Task: estimate the PET-OMat-S (machine-learned potential) result for Ba2Pt3HgSn4 in P-4m2, #115 (remark: without LO-TO splitting).
Answer: highest zone-center phonon 158 cm-1

Task: estimate the OFR2 result for WMnFeAl in F-43m, #216.
Answer: density of states within about 0.2 eV of the Fermi level 0.183 states/eV per atom and mean Fermi velocity 2.218 10⁵ m/s